compound & symmetry & functional & remark & result \\
\hline
Cs2K2Tc2O3(PO4)2 & R-3m & HSE06 & - & site magnetic moment (max.) 1.36 Bohr magnetons; net magnetization 0.00 T \\
GdAG (Gd$_3$Al$_5$O$_{12}$) & No. 164 & HSE06 & - & site magnetic moment (max.) 6.84 Bohr magnetons; net magnetization 0.00 T; energy of the lowest non-ferromagnetic order relative to the ferromagnetic state -4 meV per magnetic atom \\
LaFe$_2$CAs & No. 63 & r²SCAN & - & theoretical density 7.10 g/cm3; energy above the lowest-energy combination of other phases 336 meV/atom; cohesive energy per atom 5.15 eV per atom; DOS at E$_F$ 0.49 per eV per atom \\
Ni$_2$Pd$_2$Au & No. 123 & r²SCAN & the magnetic order is undecided & site magnetic moment (max.) 1.10 Bohr magnetons; net magnetization 0.35 T; modulus of the electron spin polarization P(E$_F$) 60 %; energy of the lowest non-ferromagnetic order relative to the ferromagnetic state 1 meV per magnetic atom \\